{"formula": "a-InGaZnO (In:Ga:Zn = 1:4:1)", "case": "O atom (bonded to 3 Ga; 3.02 Å from the defect) at an O vacancy (charge +2; the missing O was bonded to 2 Ga and 1 Zn; nearest metals Zn at 2.0 Å, Ga at 2.3 Å, Ga at 2.6 Å, In at 3.0 Å and Ga at 3.7 Å)", "xc": "LAK on r2SCAN geometries", "remark": "such values missed their lab check; a learned potential made the glass; includes a lasting rearrangement of the glass", "oxygen-17 quadrupolar coupling C_Q [MHz]": 3.74}
{"formula": "monoclinic ZrO2", "sg": "No. 14", "case": "Cl–Sc complex (Cl_O–Sc_Zr), charge +1, spin 1/2, on the O site with 3 Zr at a mean 2.09 Å, about C1 symmetry, nucleus: Zr with 7 O at 2.06 to 2.26 Å, 2.26 Å from the atom with the most spin", "xc": "DD-PBE0 on HSE06 geometries", "remark": "this charge is never the stable one; the isotropic part is numerically unsure by about 3 MHz; the isotropic part lacks core polarization", "isotropic hyperfine parameter a for zirconium-91 [MHz]": 6.79}
{"formula": "gaseous Si2H5", "case": "name: disilanyl radical", "xc": "binary-encounter-Bethe (BEB) theory on Hartree-Fock orbitals with an ωB97M-V threshold", "remark": "this method missed its lab check", "maximum total electron ionization cross section σ_max [Å²]": 8.91}
{"formula": "initially clean rutile GeO2(110) with 3.7 adsorbed HBr molecules per nm²", "case": "surface area of 1.07 nm² per cell", "xc": "r2SCAN+rVV10", "remark": "sensitive to the slab's thickness", "valence band maximum of the slab's upper half relative to vacuum [eV]": -7.05, "lowest empty level of the top half of the slab, measured from vacuum [eV]": -4.92}
{"formula": "La-doped polar orthorhombic HfO2 (Pca2₁) with La on 6.25% of cation sites and charge-compensating vacancies on 1.56% of O sites", "case": "(111) epitaxial film, biaxial strain of +1%, alloy modelled by one Hf30La2O63 SQS, spatially uniform switching by oxygen transit through the metal planes, via Pbcm", "xc": "r2SCAN+rVV10", "mean anion displacement relative to the cations [Å]": 0.719, "path-averaged effective charge of an anion [e]": -2.04}
{"formula": "Cl-covered Si(111) with one adatom bound to each topmost Si", "case": "etch step (*Si)3SiCl + NH3(g) → (*Si)3Si(NH2) + HCl(g) (NH3 replacing Cl), simulation cell of 1.15 nm²", "xc": "RPBE//r2SCAN+rVV10", "remark": "r2SCAN+rVV10 missed its lab check on barriers", "ΔE‡ relative to the adsorbed reactants [eV]": 1.54, "ΔETS vs. isolated reactants [eV]": 1.58, "ΔE‡_rev (adsorbed products → TS) [eV]": 1.20, "overall Ea (max. rise from any state to a later one, incl. desorption) [eV]": 1.58}
{"formula": "gas-phase complex formed between Ga(CH3)3 and HN(CH3)2 before protolysis releases CH4 and leaves Ga(N(CH3)2)(CH3)2", "case": "2S+1 = 1", "xc": "ωB97X-D3(BJ)", "H-C internuclear distance for the bond formed in going from reactants to products [Å]": 3.16, "H-C Mayer bond order (bond formed by the reaction)": 0.00}
{"formula": "Si3H8* → SiH3SiH2SiH2* + H* on F-precovered, Si-terminated Mo3Si(110) (14.8 F/nm²)", "case": "in-plane cell area 1.35 nm²", "xc": "harmonic transition-state theory on rev-vdW-DF2", "remark": "this method missed its lab check on clean surfaces' barriers; the surface itself rearranges; the layer rearranges into a lower form than its reference; the layer has a lower arrangement that the search missed; counts from the reactant's rearranged layer; the top may be too high, as its layer is in a higher form than the reactant's; may include a further rebuilding of the surface", "log10 of the reverse reaction rate per site in s⁻¹ at unit coverages and 300 °C": 4.8}
{"formula": "SiH4* → SiH3* + H* on the Si-terminated TaSi2(10-12) surface with 7.9 CH3/nm² preadsorbed", "case": "in-plane cell area 1.53 nm²", "xc": "optB88-vdW//rev-vdW-DF2", "remark": "the same calculation in rev-vdW-DF2 missed its lab check on clean surfaces' barriers; the surface itself rearranges; the layer rearranges into a higher form than its reference, and a lower one may exist; it may split as it lands; the layer has a lower arrangement that the search missed", "forward activation barrier from the adsorbed reactant [eV]": 0.22}
{"formula": "monoclinic HfO2", "sg": "No. 14", "case": "Si–W complex (Si_Hf–W_Hf), spin magnetic moments of 1 and 2 μB in charge states +1 and 0, respectively, metastable in charge state 0", "xc": "hybrid DFT (HSE06)", "remark": "such values missed their lab check", "E_rel (q = +1, from the q = 0 geometry) [eV]": 0.96, "dimensionless Huang–Rhys coupling constant S for the defect relaxing in charge state +1 from its charge 0 geometry": 19, "effective phonon frequency ħΩ for charge state +1 in the +1/0 configuration coordinate diagram [meV]": 44, "E_rel (q = 0, from the q = +1 geometry) [eV]": 0.99, "dimensionless Huang–Rhys coupling constant S for the defect relaxing in charge state 0 from its charge +1 geometry": 20, "effective phonon frequency ħΩ for charge state 0 in the +1/0 configuration coordinate diagram [meV]": 42}
{"formula": "gaseous aniline", "xc": "binary-encounter-Bethe (BEB) theory on G0W0 levels//ωB97X-D3(BJ)", "remark": "not checked against measurements", "electron-impact ionization rate constant (Maxwellian EEDF, Te = 2 eV) [m³/s]": 7.6e-16, "electron-impact ionization rate constant (Maxwellian EEDF, Te = 3 eV) [m³/s]": 4.8e-15, "electron-impact ionization rate constant (Maxwellian EEDF, Te = 5 eV) [m³/s]": 2.6e-14, "electron-impact ionization rate constant (Maxwellian EEDF, Te = 10 eV) [m³/s]": 1.2e-13}
{"formula": "amorphous ternary oxide containing indium and gallium in a mole ratio of 3 to 1", "case": "O atom (bonded to 3 In and 1 Ga; 2.91 Å from the defect) at an O vacancy holding two H (charge +2; as one H on metal and a hydroxyl; the missing O was bonded to 4 In; nearest metals In at 2.2 Å, In at 2.2 Å, In at 2.2 Å, In at 2.7 Å and In at 3.8 Å)", "xc": "HSE06 on r2SCAN geometries", "remark": "such values missed their lab check; a learned potential made the glass; the sign means little, as η is near 1", "oxygen-17 quadrupolar coupling C_Q [MHz]": 3.31}
{"formula": "h-BN", "sg": "P63/mmc", "case": "C on B's site next to a vacancy of N, at the measured lattice, charge +1, spin 1/2, about C2v symmetry, nucleus: N with 1 C at 1.32 Å and 2 B at 1.48 to 1.50 Å, 1.32 Å from the atom with the most spin, mean of 2 alike", "xc": "r2SCAN on HSE06 geometries", "remark": "in a test radical the isotropic part was over 25% off the all-electron value", "isotropic part of the nitrogen-14 hyperfine tensor [MHz]": 12.5, "nitrogen-14 anisotropic hyperfine parameter (A∥ − a)/2 [MHz]": 3.29}
{"formula": "single W adatom on one layer of pseudomorphic Mo on Ta(110)", "xc": "DFT-PBEsol", "remark": "the same calculation in r2SCAN+rVV10 missed its lab check on metal adatoms; the added element's arrangement is assumed", "E_ads (vs. isolated atom, negative = bound) [eV]": -7.172}
{"formula": "amorphous ternary oxide containing indium and zinc in a mole ratio of 1 to 1", "case": "O atom (bonded to 1 In and 2 Zn at 1.93 to 2.05 Å), pristine structure from quench run 6", "xc": "DFT (r2SCAN)", "remark": "such values missed their lab check; a learned potential made the glass", "oxygen-17 quadrupolar coupling C_Q [MHz]": -2.08, "EFG asymmetry parameter η": 0.53}
{"formula": "gaseous Al(C5Me5)Me2", "case": "name: dimethyl(pentamethylcyclopentadienyl)aluminium", "xc": "G0W0@ωB97X-D3(BJ)//ωB97X-D3(BJ)", "remark": "not checked against measurements", "electron binding energy of occupied level 20, numbered downward from the highest with degenerate levels taken together [eV]": 23.0, "electron binding energy of occupied level 21, numbered downward from the highest with degenerate levels taken together [eV]": 24.4, "electron binding energy of occupied level 22, numbered downward from the highest with degenerate levels taken together [eV]": 27.2}
{"formula": "subsurface O_i in Pd(111)", "case": "least tightly bound of 9 adsorbed O per cell (15.1 per nm²), incorporated at its most favorable site up to 2.15 Å into the slab, with the others kept on the surface", "xc": "rev-vdW-DF2", "remark": "this method missed its lab check on pure metals; a host atom moved far off its site; metastable, as a structure with a displaced host atom lies over 1 eV lower; reference state: metastable, as a structure with a displaced host atom lies over 1 eV lower", "energy referenced to oxygen adsorbed on the surface [eV]": -0.89}
{"formula": "Zr2Al2O7 with an amorphous structure", "case": "reaction Zr-O + NH3 → Zr-NH2 + H-O of one molecule with one Zr-O bond, one typical site with d(Zr–O) = 2.17 Å, CN(attacked Zr) = 8 O, CN(leaving O) = 1 Al + 2 Zr, angles at O = 97° and 112° to this bond", "xc": "r2SCAN+rVV10", "remark": "a learned potential made the glass; other bonds change too; the attacked bond doesn't fully break", "zero-point correction to ETS, with the free gas and the empty glass as reference [eV]": 0.08, "ZPE(products) − ZPE(free reactant molecule) − ZPE(empty glass) [eV]": 0.18}
{"formula": "bare NiAl(110) surface", "case": "surface Ni atom (bonded to 6 Al and 4 Ni, and to W of the adsorbate; 0.2 Å below the adsorbate-free surface's top heavy atom) beside intact adsorbed WOCl4, adsorbed at an areal density of 1.08/nm²", "xc": "r2SCAN+rVV10", "remark": "partly dissociated, with a bond stretched by over 18%", "shortest Ni–Al bond [Å]": 2.39, "largest bond length d(Ni–Al) [Å]": 2.56, "smallest bonded Ni–Ni distance [Å]": 2.73, "maximum Ni–Ni bond length [Å]": 2.96, "length of the Ni-W bond to the adsorbed species [Å]": 2.51}
{"formula": "O vacancy near the interface of HfO2/SiO2 on Si(001) (model 2)", "case": "0.5 Å into the Si from interface 1, the upper (001) face of Si against SiO2, total charge 0, reaction: Si-Si + H2O → Si-OH + H-Si", "xc": "r2SCAN + harmonic transition-state theory", "remark": "one path at one site in one model; only H's modes are counted, with one too many at the saddle; no tunnelling; not checked against measurements", "hydrogen/deuterium rate ratio of the forward reaction at 125 °C": 2.1, "hydrogen/deuterium rate ratio of the forward reaction at 400 °C": 1.5, "factor by which the reverse reaction is faster with hydrogen than with deuterium at 125 °C": 0.8, "factor by which the reverse reaction is faster with hydrogen than with deuterium at 400 °C": 0.9}
{"formula": "a-InGaZnO (In:Ga:Zn = 4:1:1)", "case": "O atom (bonded to 3 In and 1 Zn; 2.71 Å from the defect) at an O vacancy with one H 2.9 Å away (charge -1; as H on metal; the missing O was bonded to 3 In and 1 Zn; the metals nearest to the vacant site are In at 1.9 Å, In at 2.1 Å, Zn at 2.2 Å, In at 2.2 Å and In at 3.6 Å)", "xc": "DFT (r2SCAN)", "remark": "such values missed their lab check; a learned potential made the glass; it may ionize in a larger cell; metals trap two of the electrons, and in HSE06 such forms are almost never as stable as charge +1", "oxygen-17 quadrupolar coupling C_Q [MHz]": 4.22, "EFG asymmetry parameter η": 0.79}
{"formula": "regular As-As bond with added 2 F near the interface of Al2O3 on As-terminated GaAs(001)", "case": "1.0 Å inside the GaAs from interface 1, where its top As-terminated (001) surface meets Al2O3", "xc": "TASK", "remark": "one site in one model; a metastable level in HSE06; the passivant doesn't stay bonded at the defect; the defect moves or rebonds away from this site; the same calculation in HSE06 missed its lab check", "0/-1 trap level above the GaAs valence band edge [eV]": 0.32}
{"formula": "amorphous In-Ga-Zn oxide (In:Ga:Zn = 1:3:6)", "case": "O atom (neighbours Ga at 1.86 Å (which has 4 O), Ga at 1.89 Å (4 O), In at 2.17 Å (7 O); 3.36 Å from the defect) at an O vacancy (charge +2; the missing O was bonded to 1 Ga and 2 Zn; nearest metals Zn at 2.3 Å, Zn at 2.4 Å, Zn at 2.9 Å, Ga at 3.0 Å and Ga at 3.1 Å)", "xc": "HSE06 ΔSCF on r2SCAN geometries", "remark": "not checked against measurements; a learned potential made the glass; includes a lasting rearrangement of the glass; without the cell's charged background, about 0.2 eV higher per unit of positive charge", "O 1s core-level binding energy shift relative to the O average in the defect-free film [eV]": 0.62}
{"formula": "α-cristobalite SiO2(101) surface with 2.4 OSi(CH3)3 and 2.4 OH groups per nm²", "case": "N atom (in a molecule with no bond to the surface; bonded to 2 C and Zr; one of 4 alike) of intact adsorbed Zr(NEtMe)4, adsorbed at an areal density of 0.61/nm²", "xc": "HSE06 ΔSCF on r2SCAN+rVV10 geometries", "remark": "not checked against measurements; one of several forms of this termination", "N 1s core-level shift (CLS) referenced to N bonded to 2 C and Zr in a free Zr(NMeEt)4 molecule [eV]": -0.78}